Computed values

Q: What does PET-OMat-S (machine-learned potential) give for B1 indium nitride (at 3 gigapascals)?
A: The shear modulus (Hill average) is 95.52 GPa, the Young's modulus (Hill average) is 240.8 GPa and the enthalpy relative to the wurtzite structure is 162.7 meV/atom.